First-principles data

With PET-OMat-S (machine-learned potential), we obtain for Lu₂PdAg (P4/mmm, no. 123) a volume of 21.5 Å³/atom.
With HSE06 hybrid DFT, we obtain for B₂Al₄N₅As (P3m1, no. 156) an energy of formation of -0.78 eV/atom.
With HSE06 hybrid DFT, we obtain for RbInSe (Cmcm, no. 63) an energy of formation of -0.88 eV/atom.
With PET-MAD-S 1.6+D3(BJ) (machine-learned potential), we obtain for ordered InSe₀.₇₅S₀.₂₅ (R3m, no. 160) (at 1 GPa) a lowest optical phonon at the zone centre (negative if imaginary) of 22.83 cm⁻¹.